Computed values

Calculations on a (110) film of ZnO (about 9 Å thick, with Fe for the outermost Zn) with DFT-LDA yield a net spin moment of 0.67 μB per atom.
Calculations on tetragonal Mn2LaSi2 (I4/mmm) with revPBE yield a net spin moment of 0.76 μB per atom. In the lab, Mn2LaSi2 (I4/mmm) shows a saturation moment per atom of 0.616 μB (ThCr2Si2 type, powder, 4.2 K, at 20 kOe, Faraday method).